With r²SCAN+rVV10, we obtain for Sc4Bi3 in I-43d a plasma energy ħω_p of 1.15 eV, a root mean square (RMS) electron velocity on the Fermi surface of 1.99 ×10⁵ m/s, a resistivity–mean free path product (ρλ) of 78.4 ×10⁻¹⁶ Ω m² and a spin polarization of the current of 100 %.

Calculations on Ir4BaSe8 in C2/m with r²SCAN shifted to the HSE06 gap yield a n (λ = 589 nm, E at 9° to c) of 4.17, a refractive index at 589 nm for light polarized along b of 4.45 and a refractive index at 589 nm nearly parallel to a* of 4.73.

With DFT-r2SCAN, we obtain for Ga6CuAc in P4/mmm a theoretical fundamental gap including spin–orbit effects of 0.00 eV.

Calculations on Sr2Rh4InSn3 in P-4m2 with DFT-r2SCAN yield a first-neighbor distance r(Rh–Sn) of 2.63 Å, a first-neighbor distance r(Rh–In) of 2.68 Å and a first-neighbor distance r(Sr–Sn) of 3.45 Å.

With r²SCAN+U, we obtain for TaMnMg2O6 in P21/m an occupation n_3d per Mn atom of 4.9, an occupied Mn 3d band center relative to the valence band maximum of -3.80 eV, an occupation n_5d per Ta atom of 2.4, an occupied Ta 5d band center relative to the valence band maximum of -5.19 eV, an occupation n_2p per O atom of 5.1 and an occupied O 2p band center relative to the valence band maximum of -3.54 eV.

With DFT-r2SCAN, we obtain for GaSc3O in C2/m a ΔEf of -1.55 eV/atom.

Calculations on RhCoBiO6 in P312 with r²SCAN+U yield an ε2 at 0.5 eV excluding the intraband (Drude) term of 29, an ε2 at 0.75 eV excluding the intraband (Drude) term of 30, an ε2 at 1 eV excluding the intraband (Drude) term of 22, an ε2 at 1.25 eV excluding the intraband (Drude) term of 10, an ε2 at 1.5 eV excluding the intraband (Drude) term of 6.5 and an ε2 at 2 eV excluding the intraband (Drude) term of 3.5.

Calculations on MnLaGeO5 in P-1 with r²SCAN+U yield a mh* (∥ b) of 1.4 m₀ and a hole effective mass at 2° from the normal to the ab plane of 44 m₀.

Calculations on Au2Pt5Mg in I4/mmm with DFT-r2SCAN yield an electronic density of states at the Fermi level N(EF) of 0.89 per eV per atom.

With DFT-r2SCAN, we obtain for Ga5Cu4Ca2 in Immm a ΔEf of -0.28 eV/atom.

With DFT-HSE06, we obtain for Lu2SrSe4 in Pnma a theoretical band gap of 2.17 eV.

With r²SCAN+U, we obtain for PbMgNiF6 in P-31c a mean atoms-in-molecules (AIM) charge on Pb of 1.66 e, a mean atoms-in-molecules (AIM) charge on Mg of 1.79 e, a mean atoms-in-molecules (AIM) charge on Ni of 1.48 e and a mean atoms-in-molecules (AIM) charge on F of -0.82 e.